DFT results

DFT (PBE) run on HgZn3Se4 in Cm finished: lattice parameter along the a axis = 7.159 Å, lattice constant b = 4.137 Å, c lattice constant = 13.66 Å, crystallographic density D_x = 5.848 g/cm³, average distance from each atom to its closest neighbor = 2.509 Å, average nearest-neighbor distance around Hg (CN = 4) = 2.659 Å
DFT (PBE) run on V in Im-3m, (311) surface, 5.9 Å film finished: E_vac − E_F = 3.90 eV; vs lab value: V (bcc, Im-3m): work function 4.11 eV (photoelectric)
PET-OMat-S (machine-learned potential) run on 2H-WS2 in P63/mmc, gallium atom occupying a tungsten lattice site, (0001)-oriented, in-plane biaxial strain of +4.5%, 1 of 8 sites doped (remark: doubtful: it includes the strain energy of another functional's geometry) finished: ΔE_sub = 3.58 eV
DFT (PBE) run on W2ReO9 in Cmmm, neutral oxygen-site vacancy (site 3 of 4), 24-atom supercell (remark: doubtful) finished: average DOS within approximately ±0.4 eV of the Fermi level = 0.315 states/eV per atom
DFT (PBEsol) run on SnGeSi10 in Cm (remark: doubtful: it includes the strain energy of another functional's geometry) finished: formation energy = 0.05 eV atom⁻¹
PBE+D3(BJ) run on Hf4Se3S5 in Cm, ultrathin sheet, 2-layer finished: conduction band minimum below the vacuum level = 5.22 eV
DFT (PBE) run on B2 ScAg in Pm-3m, (110) face, t_film = 14.6 Å finished: average DOS within approximately ±0.2 eV of the Fermi level = 1.049 states/eV per atom
hybrid DFT (HSE06) run on hexagonal InGaO3 in P63/mmc, (10-10) face, t_film = 11.5 Å finished: calculated energy band gap = 2.53 eV; vs lab value: bulk InGaO3 (β-Ga2O3 type, C2/m): band gap 3.3 eV (approximate)
r2SCAN+D3(BJ) run on AgNO2 in Imm2, carbon atom occupying a nitrogen lattice site, substitution level 1/8 finished: ΔE_sub = -1.35 eV
r2SCAN+rVV10 run on TiAl in P4/nmm, (100) face, t_film = 9.8 Å finished: average DOS within approximately ±0.2 eV of the Fermi level = 0.877 states/eV per atom
HSE06@PBE run on molybdite (MoO3), ultrathin sheet, 2-layer finished: calculated energy band gap = 3.26 eV; vs lab value: bulk MoO3 (Pnma): band gap 2.9 eV (direct)
MACE-MPA-0 (machine-learned potential) run on CoNi2Si6 in Immm, (100) surface, 5.7 Å film finished: specific surface energy = 1.36 J/m2
DFT (r2SCAN) run on α-Sn, (110) face, 14.1 Å thick hydrogen-passivated film (remark: doubtful: it includes the strain energy of another functional's geometry) finished: surface formation energy with respect to the bulk and H2 molecules = 0.490 J/m2
PBE0@PBE run on BAl2P2As in Imm2 finished: calculated energy band gap = 2.25 eV
DFT (PBEsol) run on Nb2CO2Se in P21 finished: calculated E_LUMO − E_HOMO = 0.068 eV
DFT (PBE) run on 2-MnP4, (010) face, t_film = 10.8 Å (remark: doubtful) finished: average distance from each atom to its closest neighbor = 2.204 Å, distance between the top and bottom atomic planes of the slab = 9.092 Å, smallest interatomic separation = 2.131 Å